Calculated properties

We ran r2SCAN meta-GGA on a neutral Pd vacancy (4-fold site) in Ca2Pd3AuGa4 (P-4m2) (30-atom cell) and found that its mean outward relaxation of the nearest neighbours around the defect is -0.103 angstrom and its maximum atomic displacement in the host lattice is 0.160 angstrom.

When a (001)-oriented stannous sulfide surface (P4/nmm) (11.8 Å slab) is calculated with DFT-LDA, the calculated E<sub>g</sub>^dir is 0.896 eV. As measured, bulk SnS (orthorhombic, Pnma) has a smallest direct gap of 1.3 eV (bulk).

We ran r2SCAN meta-GGA on a (100)-oriented SrCa<sub>2</sub>Cu<sub>9</sub> surface (C2/m) (12.6 Å slab) and found that its WF is 3.25 eV.

We ran r²SCAN+D4 on a neutral vacant Na site in a sheet of NaAlP<sub>2</sub>Se<sub>6</sub> (40-atom supercell, referenced to the pure elements) (remark: doubtful: it includes the strain energy of another functional's geometry) and found that its defect formation energy is 3.54 eV.

When MgYCo<sub>2</sub>Cu<sub>2</sub> (Imm2) is calculated with DFT-LDA, the net magnetic moment μ is 0.25 μ_B/atom.

We ran r2SCAN meta-GGA on Hf<sub>3</sub>TiBi<sub>2</sub>P<sub>2</sub> (P3m1) and found that its density of states N(E) averaged over approximately E<sub>F</sub> ± 0.4 eV is 0.337 states/eV per atom.

When the (10-11) surface of ScCo6Ge6 (P6/mmm) (7.5 Å film) is calculated with DFT-LDA, the density of states N(E) averaged over approximately E<sub>F</sub> ± 0.2 eV is 0.837 states/eV per atom.

When P substituting for Ge (site 1 of 6) in Ge3Si (R3m) (1 in 24) is calculated with r2SCAN meta-GGA, the energy of substitution is 0.62 eV.